DFT results

| compound | case | functional | remark | C–H interatomic distance, q = 0 [Å] | harmonic C-H stretching-mode wavenumber (q = 0) [cm⁻¹] | anharmonic ν(C-H), q = 0 [cm⁻¹] | harmonic C–²H stretching frequency, charge state 0 [cm⁻¹] | anharmonic stretch wavenumber of the C-D bond, charge 0 [cm⁻¹] |
|---|---|---|---|---|---|---|---|---|
| C on Si's site with added H near the interface of SiO2 on Si(001) (model 3) | 3.6 Å into the Si from interface 1 | r²SCAN | one site in one model; this method missed its lab check | 1.114 | 2690 | 2402 | 1975 | 1827 |